First-principles data

1. tetragonal Hf$_{0.5}$Zr$_{0.5}$O$_2$:Zn,W (P42/nmc, 6.25% Zn and 6.25% W relative to all cations), fully relaxed, single Hf$_{14}$Zr$_{14}$Zn$_2$W$_2$O$_{64}$ SQS: hybrid DFT (HSE06) (remark: the same calculation in r2SCAN+rVV10 missed its lab check; the tetragonal cell is distorted, and is tetragonal only on average; the cell is held, and may deform if free; linear only in small fields; functionals disagree widely) mean static permittivity (at fixed strain) 29.9, lowest principal static permittivity (at fixed strain) 18.8, middle principal static permittivity (at fixed strain) 30.2, highest principal static permittivity (at fixed strain) 40.7
2. Ru (P63/mmc), adsorbed atomic S on the (0001) surface, unreconstructed, with the B step (close-packed, with a triangular microfacet), on the vicinal (01-19) surface with terraces 10.5 Å wide on average, between A and B steps in turn, one S per 8.1 Å of step, with S at the step, in an fcc hollow, bonded to 1 Ru of the terrace and 2 Ru of the step's edge: DFT-PBEsol (remark: converged only to about 0.04 eV) change in the work function from the clean surface's 0.12 eV
3. O$_2$(ads) on RuAl(110) with Al/Ru termination: optB88-vdW//rev-vdW-DF2 (remark: the same calculation in rev-vdW-DF2 missed its lab check on binding energies; some starts fell apart, so it may be short-lived) harmonic free energy of adsorption at 10 Pa (200 °C) -1.08 eV, harmonic free energy of adsorption at 10 Pa (300 °C) -0.84 eV, harmonic free energy of adsorption at 10 Pa (400 °C) -0.59 eV
4. amorphous oxide with a metal composition of In:Ga:Zn = 1:2:1, In atom (bonded to 6 O; 2.21 Å from the defect) at an O vacancy (charge +2; the missing O was bonded to 1 In, 2 Ga and 1 Zn; nearest metals In at 2.2 Å, Ga at 2.3 Å, Ga at 2.3 Å, Zn at 2.4 Å and Ga at 3.2 Å): DFT (r2SCAN) (remark: such values missed their lab check, which had only other elements; a learned potential made the glass; includes a lasting rearrangement of the glass) quadrupole coupling C_Q of ¹¹⁵In 162 MHz, field-gradient asymmetry η 0.80
5. near-interface O vacancy in interface model 3 of SiO$_2$ on Si(001), 0.9 Å into the Si from interface 1, total charge 0, reaction: among the atoms of Si-Si + NH3, a step that breaks N-H and forms Si-H: DFT (r2SCAN) (remark: one path at one site in one model; a more direct path may be much lower; only H's modes are counted; not checked against measurements) zero-point correction to the forward barrier (with hydrogen) -0.195 eV, zero-point correction to the forward barrier (with deuterium) -0.138 eV, zero-point correction to the reverse barrier (with hydrogen) -0.067 eV, zero-point correction to the reverse barrier (with deuterium) -0.047 eV, zero-point correction to the reaction energy (with hydrogen) -0.128 eV, zero-point correction to the reaction energy (with deuterium) -0.091 eV
6. single adatom of Fe at a step of type A (square microfacet) on Os(0001): r²SCAN+rVV10 energy at the step's foot relative to the terrace -1.135 eV
7. amorphous In-Ga-Zn oxide (In:Ga:Zn = 1:1:2), O atom (neighbours Ga at 1.87 Å (which has 4 O), Zn at 1.90 Å (3 O), Zn at 2.00 Å (4 O), Zn at 2.38 Å (4 O)), defect-free, quenched sample 5, 1 eV broadening, energy scale calibrated to ZnO's measured peak: LAK with a full core hole on r²SCAN geometries (remark: such values missed their lab check; a learned potential made the glass) onset of the O K-edge absorption (where the cross-section reaches 0.25 Mb) 532.63 eV, centroid of the O K-edge absorption (over 528 to 548 eV) 538.38 eV, peak energy of the O K-edge absorption (1st of 2 peaks) 535.2 eV, peak energy of the O K-edge absorption (2nd of 2 peaks) 546.0 eV
8. initially clean bixbyite In$_2$O$_3$(111) with 20.3 adsorbed H atoms per nm², reaction 1/2 H2(g) → H(surface), surface area of 1.78 nm² per cell: HSE06//r²SCAN+rVV10 (remark: not checked against measurements; a rebuilt layer, which a real surface needn't reach; electrons probably enter the slab's conduction band, so it's sensitive to the cell and method) mean reaction energy (from 13.5 per nm² up to this coverage) 0.24 eV